First-principles data

According to RPBE ΔSCF on r²SCAN+rVV10 geometries, a surface Ru atom (bonded to 6 Al and 4 Ru, and to O of the adsorbate; 0.2 Å above the adsorbate-free surface's top heavy atom; one of 2 alike) beside intact adsorbed O2 on clean RuAl(110) (coverage = 1.00/nm2) (remark: its lab check passed, but had no case like this; at best metastable, as a reacted form is lower) has a core-level Ru 3d5/2 binding-energy shift (relative to the substrate's own line) of 0.57 eV.